Within r²SCAN+rVV10, the (001) surface of Ag2GaVO2(AsO4)2 (space group Pna21) (remark: may be polar) is found to have a specific surface energy of 0.8 J/m2.
the (0 0 1) orthorhombic perovskite LaCrO3 surface was studied in r2SCAN, where its specific surface energy equals 1.6 J/m2.
Within a learned potential, on a structure that the potential relaxed and DFT didn't, Hf2Nb9Tc (space group P4/mmm) is found to have a volume after relaxation with a machine-learning interatomic potential instead of DFT of 18.06 A^3/atom, a MLIP formation energy (MLIP-relaxed structure, no DFT relaxation) of -0.067 eV per atom and a MLP-predicted formation energy with respect to competing phases for a structure relaxed by the MLP only, without DFT of 21 meV/atom.
Zn4Si8O17(BO3)2 (space group P1) was studied in r2SCAN, where its modulus of rigidity (G) equals 25 GPa and its elastic modulus (E) equals 59 GPa.
ZrSn3O8 (space group Pmn21) was studied in r2SCAN, where its formation energy from the elements equals -2.3 eV per atom.
Li2NiSi (space group F-43m) (spin-orbit: if heavy) was studied in r2SCAN, where its lowest principal value of ρe-ph at 300 K from r2SCAN with any correction for spin-orbit interaction equals 7.84 μΩ·cm, its resistivity along the most resistive direction divided by that along the least resistive (r²SCAN, any spin-orbit correction included) equals 1.00, its r2SCAN Ziman electron-phonon resistivity at 77 K, SOC-corrected where applicable equals 0.86 μΩ·cm, its relative increase in electron-phonon resistivity with temperature at 300 K in r²SCAN (spin-orbit correction included, if any) equals 0.400 % per K, its Drude relaxation time at 300 K (r2SCAN, with any spin-orbit correction) equals 12.6 fs and its Drude plasma energy at the r2SCAN level, with any correction for the spin-orbit interaction equals 7.05 eV.
Rb4ZnP2 (space group R-3m) was studied in r²SCAN+rVV10, where its calculated bandgap equals 1.1 eV.
LiScRhH6 (space group F-43m) (spin-orbit: if heavy) was studied in isotropic Eliashberg theory in r²SCAN, where its Tc (isotropic Migdal–Eliashberg) equals 2.2 K.